## vacuum-separated HfO2 (111) slab containing 6 cation planes and constructed from the non-centrosymmetric orthorhombic structure (space group Pca2_1), polar axis c, with 1 × (OH⁻ added on the positive face and H⁺ added on the negative face), doped with 1 Si for Hf per 45 Å² cell, dopants in the outermost cation layer at the polarization's positive face
PBEsol on r2SCAN+rVV10 geometries results
remark: the same calculation in r2SCAN+rVV10 missed its lab check
seg. energy vs. mid-slab position (negative = favourable): -1.163 eV per Si

## free-standing ZrO2 slab (parent phase: monoclinic P21/c, orientation: (111), cation layers: 6), bare, 1 Si_Zr per 49 Å² cell, dopants in the second cation layer
PBEsol on r2SCAN+rVV10 geometries results
remark: the same calculation in r2SCAN+rVV10 missed its lab check
seg. energy vs. mid-slab position (negative = favourable): -0.545 eV per Si